DFT results

We ran HSEsol on monoclinic Na3VBr6 in C2 and found that its calculated HOMO-LUMO gap is 2.609 eV and its max. atomic spin moment m_s is 1.945 μB.

When a neutral phosphorus-on-nitrogen antisite defect (site 1 of 3) in monoclinic In6N3PAs2 in Cm (calculated in a cell of 36 atoms) is calculated with HSE03 (remark: doubtful), the calculated HOMO-LUMO gap is 0.069 eV.

When Sb substituting for P (site 2 of 4) in In7AlP4As4 in Cm (1 in 12) is calculated with DFT (PBEsol), the calculated HOMO-LUMO gap is 0.117 eV.

We ran BLYP on lead substituting for phosphorus (site 2 of 2) in monoclinic ordered NbAs0.5P0.5 in C2 (1-in-9 replacement) and found that its calculated HOMO-LUMO gap is 0.000 eV.